Computed values

[HSE06] Y_ad on free-standing ML 2H-WS2 (remark: a further charge may be stable): most stable charge with Fermi level in mid gap = 1 e, highest stable charge = 2 e, lowest stable charge = 0.00 e
[dielectric-dependent range-separated hybrid r²SCAN] 2H-MoS2 (monolayer, free-standing), defect: OH_S (remark: a charge is only barely stable): most stable charge with Fermi level in mid gap = 1 e, highest stable charge = 1 e, lowest stable charge = -1 e
[rev-vdW-DF2] F_ad on free-standing ML 2H-WSe2: most stable charge with Fermi level in mid gap = -1 e
[HSE06] h-BN (monolayer, free-standing), defect: Sb_B (remark: a charge is only barely stable): most stable charge with Fermi level in mid gap = 0.00 e, highest stable charge = 0.00 e, lowest stable charge = -1 e